We ran r2SCAN on monoclinic Ir4Al13 (space group C2/m) and found that its bulk modulus B is 148 GPa.
When a neutral missing nitrogen atom (VN) in orthorhombic ThHf4N6 (space group Cmcm) is calculated with r2SCAN, the total magnetic moment difference (cell with one vacancy minus perfect cell) is 0.00 μ_B.
We ran r2SCAN on tetragonal Mn4FeAl5 (space group P4/mmm) and found that its v_F (rms) is 3.31 10⁵ m/s, its a-axis plasma energy ħω_p is 2.96 eV, its plasma energy along the b direction is 2.96 eV and its c-axis plasma frequency is 3.26 eV.
We ran PBEsol on cubic YTa3N6 (space group Ia-3) and found that its shear modulus is 96 GPa and its Young's modulus is 252 GPa.
We ran r2SCAN on monoclinic LaSb3Se6(10-2) (space group P21/m) and found that its surface energy per unit area is 0.14 J/m2.
When interstitial Ag in Cd4SeS3 (space group Pmn21) is calculated with r²SCAN+rVV10 (remark: may include the filling of a band), the binding energy for single-Ag insertion is -1.89 eV.
When cubic TiNbRe2(210) (space group Fm-3m) is calculated with r2SCAN, the work function φ is 4.17 eV.
We ran r2SCAN on Zr5Si2As2 (space group Cmce) and found that its volume per atom is 19.1 Å³ per atom.
When triclinic W11MoO36 (space group P1) is calculated with HSE06, the computed fundamental gap including spin–orbit effects is 3.19 eV.
When the (112) surface of Ca5Au3 (space group I4/mcm) is calculated with r2SCAN, the surface energy per unit area is 0.65 J/m2.
When rhombohedral Sb4Te2S (space group R-3m) is calculated with r²SCAN+rVV10, the weighted surface energy γ̄ (Wulff shape) is 0.32 J/m2, the Wulff area fraction of the main facet family is 53 %, the flatness of the equilibrium crystal habit is 2.5, the elongation of the equilibrium crystal shape is 1, the particle sphericity from the Wulff construction is 0.78 and the formation energy at a particle size of 5 nm is -0.029 eV atom⁻¹.
When orthorhombic YAu4Si2 (space group Cmmm) is calculated with r2SCAN, the density ρ is 12.14 g/cm³, the decomposition energy (negative if stable) is -16 meV/atom, the atomization energy per atom is 4.35 eV atom⁻¹ and the DOS(E_F) is 0.28 per eV per atom.